At the DFT-r2SCAN level, Sn2MnLa6S14 in P3 shows a volume of 24.5 Å³/atom.

At the DFT-HSE06 level, TiGe2O6 in C2/c shows a calculated bandgap of 5.13 eV.

According to r²SCAN's bands fitted to HSE06's (with spin-orbit coupling), WBa2O5 in Pnma has a HSE06+SOC band gap of the bands used of 4.33 eV.

At the DFT-r2SCAN level, Sm-124 (Cu4SmBa2O8) shows a modulus of rigidity of 50 GPa and a modulus of elasticity of 132 GPa.

At the DFT-r2SCAN level, Mn2CoGe in Imm2 shows a bulk modulus of 115 GPa.

According to r²SCAN+U, V3MgO8 in P21/c has a volume of 12.4 Å³/atom.

At the Boltzmann equation in r²SCAN level, Ba2Sc2O5 in Ima2 (temperature: 300) shows a BTE-calculated mean phonon thermal conductivity κph at room temperature using the r²SCAN functional of 3.20 W/(m K), a lowest directional κL at room temperature (r2SCAN) of 2.70 W/(m K), a lattice thermal conductivity anisotropy κ_max/κ_min at room temperature (r2SCAN) of 1.42, an average frequency-normalised phonon broadening at room temperature at the r2SCAN level of 3.4 % and a proportion of κL due to wave-like phonon tunnelling at room temperature (Boltzmann equation, r2SCAN) of 14.33 %.

According to r²SCAN+rVV10, InNi6Ta in P63/mmc has an E_f of -0.18 eV/atom.

According to DFT-r2SCAN, InMg2AsN4 in Pmn21 has an E_f of -0.53 eV/atom.

According to r²SCAN+U, MgV2As2O8F2 in P1 has a bulk modulus of 79 GPa.

At the r²SCAN+U, with HSE06's ε∞ level, Mn3(BO3)2 in Pnnm shows a highest Γ-point phonon frequency including LO–TO splitting of 1389 cm⁻¹ and a zero-frequency birefringence of 0.121.

According to DFT-PBEsol, β-Mn-type Al2Mo3C has a magnetization M of 0.00 μ_B/atom.

According to r²SCAN, harmonic, Nb4N5 in I4/m has a lowest Γ-point optical phonon frequency (r2SCAN, negative if imaginary) of 126 cm⁻¹, a highest zone-centre mode frequency from r²SCAN, neglecting LO–TO splitting of 650 cm⁻¹, a lowest cell-doubling phonon frequency (r2SCAN, negative if imaginary) of 95 cm⁻¹, a wavenumber of the largest imaginary mode at the r²SCAN level (written as negative, 0 if absent) of 0 cm⁻¹, a highest frequency in the r²SCAN phonon dispersion of 678 cm⁻¹ and a r2SCAN phonon frequency averaged over all modes of 376 cm⁻¹.

According to DFT-HSE06, wurtz-stannite CdCu2SiS4 has a phonon thermal conductivity in the direction of highest conductivity at room temperature from HSE06 Boltzmann transport calculations of 4.50 W/(m K).

At the DFT-r2SCAN level, Y2BaSe3 in P-3m1 shows a density of 5.61 g/cm^3, a decomposition energy ΔEd (compound minus competing phases) of 14 meV/atom, a cohesive energy Ec of 5.10 eV/atom and a total DOS at the Fermi energy of 0.40 per eV per atom.

At the r²SCAN+U level, Ta2Mn4O9 in P-3c1 shows an E_f of -2.62 eV/atom.